Simulation summary

According to PET-OMat-S (machine-learned potential), C substituting for P (site 1 of 2) in GaAlP2 in Pmc21 (1 in 16) has a substitution energy E_sub of 2.1 eV.